formula, case, theory, remark, thermodynamic transition level ε(+1/-1) relative to the valence band maximum of amorphous InGa3Zn2O8 [eV]
H_i point defect near the interface of a-HfO2 on a-InGa3Zn2O8, "amorphous InGa3Zn2O8 layer, 1.9 Å away from interface 2, bonded to 1 oxygen when the charge is +1 and to 1 indium when it is -1", DFT (r2SCAN), one site in one model; one charge is only metastable; includes a wider rearrangement of the stack; the same calculation in HSE06 missed its lab check, 2.79